Simulation summary

| Crystal | Space group | Case | Theory | Result |
|---|---|---|---|---|
| Ca2IrO4 | #65 | - | r2SCAN | density of states within about 0.4 eV of the Fermi level 0.404 states/eV per atom |
| PuRu2Si2 | I4/mmm | (100) surface, 6.1 Å film | LDA | density of states within about 0.2 eV of the Fermi level 2.429 states/eV per atom; spin polarisation near the Fermi level 77.39 % |